PBEsol predicts that Y$_5$AgSe$_8$ in I$\bar{4}$ has a strong optical absorption onset E$_{onset}$ at 10 μm⁻¹ of 1.990 eV, a reflectance at 589 nm of 39.61 %, a refractive index at 589 nm of 4.297, an optical constant k at λ = 589 nm of 0.635, a refractive index at 193 nm of 1.777 and an optical constant k at λ = 193 nm of 2.253.

HSE06 gives Y$_2$S$_2$Te in I4/mmm a strong optical absorption onset E$_{onset}$ at 10 μm⁻¹ of 2.307 eV, a reflectance at 589 nm of 28.82 %, a refractive index at 589 nm of 3.287, an optical constant k at λ = 589 nm of 0.306, a refractive index at 193 nm of 1.681 and an optical constant k at λ = 193 nm of 1.818.